RPBE ΔSCF on r2SCAN+rVV10 geometries predicts that a surface W atom (bonded to H and 10 W, and to C of the adsorbate; level with the adsorbate-free surface's top heavy atom; one of 3 alike) beside intact adsorbed (2,4-dimethylpentadienyl)(ethylcyclopentadienyl)ruthenium on bare W(110) slab (at a coverage of 0.88/nm²) (remark: its lab check passed, but had no case like this; partly dissociated, with a bond stretched by over 18%) has a core-level W 4f7/2 binding energy (from the Fermi level, calibrated to one measured line) of 31.23 eV and a core-level W 4f7/2 binding-energy shift (relative to the substrate's own line) of -0.16 eV.